{"formula": "GaInO4Zn", "sg": "P2/m", "case": "Al-on-Ga substitution next to a Ga monovacancy, Ga and Zn ordered in rows, charge -2, spin 1/2, about Cs symmetry, nucleus: In with 6 O at 2.16 to 2.24 Å, 3.08 Å from the atom with the most spin", "xc": "r2SCAN on HSE06 geometries", "indium-115 quadrupole coupling constant eQV_zz/h [MHz]": 189, "atomic spin population (Voronoi partitioning) [electrons]": -0.002}
{"formula": "bixbyite In2O3", "case": "Mg-on-In substitution, charge +1, spin 1, on the In site with 6 O at a mean 2.19 Å, about C1 symmetry, nucleus: In with 5 O at 2.08 to 2.20 Å, 2.53 Å from the atom with the most spin", "xc": "HSE06", "remark": "a lower, rearranged state exists", "indium-115 quadrupole coupling constant eQV_zz/h [MHz]": -137, "asymmetry parameter of the electric-field-gradient (EFG) tensor": 0.65, "atomic spin population (Voronoi partitioning) [electrons]": -0.006, "spin-up minus spin-down s occupation in the atom's PAW sphere [electrons]": -0.010, "local p-channel spin population (PAW-sphere projection) [electrons]": -0.009, "atomic d spin population ρ_d (PAW sphere) [electrons]": 0.009}